- SrPd2SnP (I4mm), -2.4% biaxial strain in the (001) plane: r2SCAN meta-GGA out-of-plane strain ε⊥ for the (001) orientation 3.010 %
- FePt2Ag intermetallic (P4/mmm, No. 123), at the lattice parameters of FePt2Zn: DFT-LDA density of states within about 0.2 eV of the Fermi energy 0.719 states/eV per atom, mean Fermi speed 4.607 10⁵ m/s, spin polarisation near the Fermi level -16.44 %, highest spin moment of any atom 2.722 μ_B, magneto-crystalline anisotropy energy per atom (positive values indicate an easy axis) 1.045 meV/atom, Ku 12.21 MJ/m³